Task: estimate the PBEsol on HSE06 geometries result for the complex formed by Cl replacing C and vanadium replacing Si in 4H-SiC (4H polytype, charge +2, spin 1, on the quasi-cubic site of C and the quasi-cubic site of Si, about C3v symmetry, nucleus: Cl with 3 Si at 2.29 Å and 1 V at 2.35 Å, part of the defect, 2.35 Å from the atom with the most spin).
Answer: quadrupole coupling eQVzz/h of ³⁵Cl 4.16 MHz and net spin on the atom (in its Voronoi cell) 0.057 electrons

Task: estimate the DFT-HSE06 result for the complex formed by Cl replacing O and Y replacing Zr (Cl_O–Y_Zr) in monoclinic ZrO2 (No. 14) (charge -1, spin 1/2, on the O site with 3 Zr at a mean 2.09 Å, about C1 symmetry, nucleus: Cl with 2 Zr at 2.44 to 2.46 Å, 3 O at 2.62 to 2.75 Å and 1 Y at 2.67 Å, part of the defect, 2.46 Å from the atom with the most spin) (remark: the sign means little, as η is near 1).
Answer: quadrupole coupling eQVzz/h of ³⁵Cl -11.2 MHz and field-gradient asymmetry η 0.91